DFT results

1. Ni0.5Mg0.5WO4 in P2/c, no. 13, random alloy: r2SCAN+U formation energy from the elements -2.3 eV atom⁻¹
2. Sc2CaO4 in Cmcm, no. 63, v_O center, Wyckoff 4c, x = 0, y = 0.45, z = 0.25, in the chemical potential limit that most favors the defect: r2SCAN with HSE06 band edges (remark: further charges may be stable) defect formation energy with E_F halfway between the VBM and CBM -1.93 eV